Simulation summary

formula & symmetry & system & functional & result \\
\hline
TiGeO$_4$ & #65 & biaxial ε$_∥$ = +1.6%, (001) plane & PET-OMat-S+D3(BJ) (machine-learned potential) & strain energy 5.597 meV per atom; avg. in-plane stress (+ = tension) 5.406 GPa \\
2H-SiC & P63mc & -0.5% uniaxial strain along [11-20] & SevenNet-l3i5 (machine-learned potential) & strain energy 0.268 meV per atom; σ$_{uniaxial}$ (tensile > 0) -1.630 GPa \\
SnGeSi & P3m1 & -3% uniaxial strain along [11-20], other dimensions held & GFN1-xTB (tight binding) & strain energy 7.407 meV per atom; σ$_{uniaxial}$ (tensile > 0) -3.010 GPa \\
In$_3$PSb$_2$ & #44 & +1.5% strain along the [100] axis, no transverse cell relaxation & PBEsol & strain energy 1.808 meV per atom; σ$_{uniaxial}$ (tensile > 0) 1.232 GPa \\
In$_4$P$_3$As & #38 & +2% strain applied along the [001] axis & PBEsol & strain energy 1.793 meV per atom; σ$_{uniaxial}$ (tensile > 0) 1.137 GPa \\
TaW$_2$ & #69 & biaxial ε$_∥$ = +1.5%, (001) plane & EAM (force field) & strain energy 10.22 meV per atom; avg. in-plane stress (+ = tension) 6.442 GPa \\
CdHgZnS3 & P3m1 & +2.25% shear strain between [1-100] and [11-20] & Stillinger-Weber (force field) & strain energy 1.364 meV per atom; shear stress τ 0.831 GPa \\
WS2 & - & sheet, +0.75% biaxial strain in its plane & revPBE & strain energy 1.787 meV per atom; average in-plane stress (tensile positive) 1.259 N/m \\